{"formula": "dissociative (e, 2e) ionization of an isolated (LiBr)2 cluster into LiBr⁺ and LiBr", "xc": "PBE0-D3(BJ)//ωB97X-D3(BJ)", "remark": "not checked against measurements", "0 K thermochemical threshold energy [eV]": 11.09}
{"formula": "amorphous Si₄₀C₄₄H₆₀ (SiC:H, [H] = 42 at.%)", "case": "reaction Si-Si + HCl → Si-Cl + H-Si of one molecule with one Si-Si bond, attack at Si bearing 3 C and 1 Si, leaving Si bearing 3 C and 1 Si at 96°, 101° and 118° to the reacting bond, one 2.4 Å bond chosen for low transition-state energy", "xc": "transition-state theory on r²SCAN+rVV10", "remark": "not checked against measurements; the glass is a bond-switching model; no tunnelling or back reaction", "lg A at 900 °C (prefactor A in s⁻¹, incl. ZPVE contribution)": 12.6}
{"formula": "dissociation of adsorbed N₂ into 2 adsorbed N atoms on Mo(110) at an O precoverage of 10.7 nm⁻²", "case": "simulation cell of 1.12 nm² in the surface plane", "xc": "optB88-vdW//rev-vdW-DF2", "remark": "the same calculation in rev-vdW-DF2 missed its lab check on clean surfaces' barriers; the layer rearranges into a higher form than its reference, and a lower one may exist; the layer has a lower arrangement that the search missed; the barrier may be far too high, as the path may not begin at the reactant's lowest pose", "reverse reaction barrier with respect to separately adsorbed products [eV]": 3.57}
{"formula": "Si DB with N_2O backbonding near the Si₄O₅N₂/Si(001) interface", "case": "1.9 Å into the amorphous Si4O5N2 from interface 1, total charge 0, reaction: Si• + NH3 → Si-NH2 + H", "xc": "HSE", "remark": "one path at one site in one model; the bonds that change differ from those named; the released atom ends up bonded, not free; not checked against measurements", "reverse activation energy [eV]": 1.22}